1. CsTlAsH in P3m1: r2SCAN+rVV10 shifted to the HSE06 gap n$_{⊥c}$ (λ = 589 nm) 3.78, n (E ∥ c, λ = 589 nm) 2.90
2. ZrFe$_{6}$Ga$_{6}$ in Immm: r²SCAN zirconium electric field gradient (V$_{zz}$) -3.54 ×10²¹ V/m², zirconium electric field gradient (EFG) asymmetry parameter 0.23, absolute value of the nuclear quadrupole coupling constant of zirconium 15.1 MHz, Zr NQR frequency ν$_{NQR}$ (highest line) 4.47 MHz